We ran PBE on a nanosheet of BP (P6$_3$/mmc, No. 194) (5 layers) and found that its electron affinity (EA) is 5.00 eV. We ran PET-OMat-S (machine-learned potential) on Ru3Co4 (C2/m) (remark: without LO-TO splitting) and found that its highest phonon wavenumber at q = 0 (without LO–TO splitting) is 239 cm^-1. We ran MACE-MPA-0 (machine-learned potential) on AsP$_2$Ta$_3$ (Cm, No. 8) and found that its bulk modulus K is 206 GPa. We ran PBEsol on the (110) surface of MgWO4 (I41/amd) (9.5 Å film) and found that its electron affinity (EA) is 3.37 eV. When the Co_{Li}× defect in layered lithium cobalt oxide (28-atom simulation cell, +2% equibiaxial strain parallel to (0001)) is calculated with PBE, the mean outward displacement of first-shell atoms from the defect site is -0.040 angstrom and the maximum host-atom displacement is 0.055 angstrom. We ran PBE on the (11-20) ordered Ga$_{0.6}$Al$_{0.4}$As surface (R3m, No. 160) (6.1 Å film) and found that its electron affinity (EA) is 4.80 eV. We ran PBE on a neutral nitrogen monovacancy (VN) (site 6 of 8) in ordered Ga$_{0.25}$Al$_{0.75}$N (Cm, No. 8) (32-atom cell, from the pure elements) and found that its energy of formation is 5.08 eV. When the (100) ordered Hf$_{0.5}$Zr$_{0.5}$O$_2$ surface (I-4m2, No. 119) (4.0 Å film) is calculated with PBE, the VBM depth below vacuum is 7.09 eV. When GeSi$_8$Sn$_3$ (P1, No. 1) is calculated with PBEsol, the mean nearest-neighbour (NN) distance of tin for a coordination number of 4 is 2.614 angstrom. We ran r2SCAN on a neutral ruthenium monovacancy (VRu) in Al$_2$CoRu (P4/mmm, No. 123) (32-atom cell) and found that its mean outward displacement of first-shell atoms from the defect site is 0.009 angstrom and its maximum host-atom displacement is 0.041 angstrom. We ran PBEsol on a zirconium atom occupying a titanium lattice site (ZrTi) in Mo$_2$Ti (Fmmm, No. 69) (25% Zr) and found that its density of states within about 0.4 eV of the Fermi energy is 0.943 states/eV per atom. When a nanosheet of BiSb$_2$ScTe$_6$ (Pm, No. 6) (1 layer) is calculated with PBE+D3(BJ), the ΔE$_f$ is -0.32 eV/atom. We ran PBEsol on the (110) Al$_2$IrRh surface (P4/mmm, No. 123) (8.4 Å film) and found that its workfunction is 5.04 eV. When MoN$_2$Ta (P-3m1, No. 164) is calculated with PET-OMat-S (machine-learned potential), the shear modulus (VRH average) is 205.1 GPa, the aggregate Young's modulus Y (VRH) is 512.7 GPa, the c$_{11}$ is 523.5 GPa, the c$_{12}$ is 214.4 GPa, the c$_{13}$ is 226.8 GPa and the c$_{33}$ is 724.4 GPa. When the (010) Ag$_2$CuSn surface (P2$_1$/m, No. 11) (4.6 Å film) is calculated with PBE, the workfunction is 4.35 eV. We ran PBE on the (100) rutile O$_2$V surface (6.9 Å film) and found that its workfunction is 5.74 eV. Experiment gives O2V (P21/c) a work function of 4.81 eV.